* CsLiHgF4 (space group P21/m): r²SCAN electric field gradient (EFG) Vzz at mercury nuclei 13.7 ×10²¹ V/m², asymmetry parameter η of the Hg EFG tensor 0.84, unsigned quadrupole coupling constant (QCC) of Hg 128 MHz, frequency of the uppermost Hg NQR line 71.4 MHz
* 2H-tin disulfide, Nb_{Sn} center: r2SCAN+rVV10 with HSE06 band edges (remark: further charges may be stable) number of unpaired spins in charge state -1 2